First-principles data

When H₂S/m-HfO₂(1̄11) (clean surface) (coverage 0.76 per nm², intact) is calculated with r²SCAN+rVV10 (remark: at best metastable, as a reacted form is lower in r2SCAN+rVV10), the surface deformation energy is 0.19 eV, the distortion energy of the adsorbate, E_dist,ads is 0.04 eV, the interaction energy between the distorted adsorbate and distorted surface is -1.13 eV, the nonlocal dispersion component of E_ads is -0.19 eV, the change in zero-point vibrational energy on adsorption is 0.08 eV and the maximum harmonic frequency of the adsorbate is 2664 cm-1.
When H2S adsorbed on amorphous Al2O3 with 7.2 F per nm² (coverage 0.90 per nm², intact) is calculated with r²SCAN+rVV10 (remark: one small patch, and a learned potential made the glass; the surface is metastable, as it has a lower form; a bond of the surface opens), the surface deformation energy is 0.46 eV, the distortion energy of the adsorbate, E_dist,ads is 0.01 eV, the interaction energy between the distorted adsorbate and distorted surface is -1.37 eV, the nonlocal dispersion component of E_ads is -0.13 eV, the change in zero-point vibrational energy on adsorption is 0.10 eV and the maximum harmonic frequency of the adsorbate is 2687 cm-1.
When CHF₃ on a Si(100)-(2×1) slab whose dimer atoms each carry one H (coverage 0.85 per nm², intact) is calculated with r²SCAN+rVV10, the surface deformation energy is 0.00 eV, the distortion energy of the adsorbate, E_dist,ads is 0.00 eV, the interaction energy between the distorted adsorbate and distorted surface is -0.20 eV, the nonlocal dispersion component of E_ads is -0.14 eV, the change in zero-point vibrational energy on adsorption is 0.01 eV and the maximum harmonic frequency of the adsorbate is 3109 cm-1.
We ran r²SCAN+rVV10 on GaMe3 adsorbed on amorphous SiO2 with 2.1 OSiMe3 and 2.1 OH per nm² (coverage 0.69 per nm², intact) (remark: distant slab atoms move, so it may depend on the cell's size; one small patch, and a learned potential made the glass; the surface is metastable, as it has a lower form) and found that its surface deformation energy is 0.18 eV, its distortion energy of the adsorbate, E_dist,ads is 0.13 eV, its interaction energy between the distorted adsorbate and distorted surface is -1.10 eV and its nonlocal dispersion component of E_ads is -0.38 eV.
We ran r²SCAN+rVV10 on ZrCp(NMe2)3 adsorbed on TiN(111), with a full layer of NH in the places of the next N (coverage 0.68 per nm², intact) (remark: an idealized termination) and found that its surface deformation energy is 0.04 eV, its distortion energy of the adsorbate, E_dist,ads is 0.09 eV, its interaction energy between the distorted adsorbate and distorted surface is -1.01 eV and its nonlocal dispersion component of E_ads is -0.74 eV.
We ran r²SCAN+rVV10 on MoO2Cl2 adsorbed on bare monoclinic ZrO2(-111) (coverage 0.75 per nm², intact) (remark: at best metastable, as a reacted form is lower in r2SCAN+rVV10) and found that its surface deformation energy is 2.78 eV, its distortion energy of the adsorbate, E_dist,ads is 3.03 eV, its interaction energy between the distorted adsorbate and distorted surface is -8.77 eV, its nonlocal dispersion component of E_ads is -0.57 eV, its change in zero-point vibrational energy on adsorption is 0.05 eV and its maximum harmonic frequency of the adsorbate is 1024 cm-1.
When NH₃ adsorbed on the hydroxylated (110) surface of rutile SnO₂ carrying 4.7 terminal and 4.7 bridging OH per nm² (coverage 0.78 per nm², intact) is calculated with r²SCAN+rVV10 (remark: at best metastable, as a reacted form is lower in r2SCAN+rVV10), the surface deformation energy is 0.17 eV, the distortion energy of the adsorbate, E_dist,ads is 0.00 eV, the interaction energy between the distorted adsorbate and distorted surface is -0.76 eV, the nonlocal dispersion component of E_ads is -0.12 eV, the change in zero-point vibrational energy on adsorption is 0.09 eV and the maximum harmonic frequency of the adsorbate is 3599 cm-1.
When adsorbed AlCl on bare Cu(111) (coverage 1.14 per nm², intact) is calculated with r²SCAN+rVV10, the surface deformation energy is 0.02 eV, the distortion energy of the adsorbate, E_dist,ads is 0.02 eV, the interaction energy between the distorted adsorbate and distorted surface is -2.70 eV, the nonlocal dispersion component of E_ads is -0.22 eV, the change in zero-point vibrational energy on adsorption is 0.04 eV and the maximum harmonic frequency of the adsorbate is 587 cm-1.
We ran r²SCAN+rVV10 on RuCp2 adsorbed on bare rutile TiO2(110) (coverage 0.87 per nm², intact) and found that its surface deformation energy is 0.09 eV, its distortion energy of the adsorbate, E_dist,ads is 0.02 eV, its interaction energy between the distorted adsorbate and distorted surface is -0.99 eV and its nonlocal dispersion component of E_ads is -0.50 eV.
When HBr adsorbed on bare bixbyite-structured Y₂O₃(111) (coverage 0.52 per nm², intact) is calculated with r²SCAN+rVV10 (remark: at best metastable, as a reacted form is lower in r2SCAN+rVV10), the surface deformation energy is 0.02 eV, the distortion energy of the adsorbate, E_dist,ads is 0.00 eV, the interaction energy between the distorted adsorbate and distorted surface is -0.54 eV, the nonlocal dispersion component of E_ads is -0.16 eV, the change in zero-point vibrational energy on adsorption is 0.04 eV and the maximum harmonic frequency of the adsorbate is 2525 cm-1.
When H₂ adsorbed on the clean, buckled-dimer Ge(100)-p(2×2) surface (coverage 0.78 per nm², intact) is calculated with r²SCAN+rVV10, the surface deformation energy is 0.00 eV, the distortion energy of the adsorbate, E_dist,ads is 0.00 eV, the interaction energy between the distorted adsorbate and distorted surface is -0.06 eV, the nonlocal dispersion component of E_ads is -0.04 eV, the change in zero-point vibrational energy on adsorption is 0.03 eV and the maximum harmonic frequency of the adsorbate is 4355 cm-1.
We ran r²SCAN+rVV10 on SiH₂ adsorbed on the clean RuAl(110) surface (coverage 1.00 per nm², intact) (remark: at best metastable, as a reacted form is lower in r2SCAN+rVV10) and found that its surface deformation energy is 0.11 eV, its distortion energy of the adsorbate, E_dist,ads is 0.10 eV, its interaction energy between the distorted adsorbate and distorted surface is -4.55 eV, its nonlocal dispersion component of E_ads is -0.20 eV, its change in zero-point vibrational energy on adsorption is 0.12 eV and its maximum harmonic frequency of the adsorbate is 2104 cm-1.